First-principles data

compound	case	functional	remark	log10 of the rate constant in s⁻¹ from the adsorbed state at 300 °C	log10 of the rate constant in s⁻¹ from the adsorbed state at 400 °C
hydroxylated α-cristobalite SiO₂(101) with 4.9 single silanols per nm²	reaction O-Cr(C5H5)* + H2O → O-Cr(OH)* + CpH (co-reactant's ligand exchange; following O-H* + CrCp2 → O-Cr(C5H5)* + CpH; the grafted Cr is bonded to one O and one OH of the surface), A = 1.63 nm² per surface cell	transition-state theory on ωB97M-V//r²SCAN+rVV10	r2SCAN+rVV10 missed its lab check on barriers; a lower path may exist; the products lie above the transition state	2.1	3.6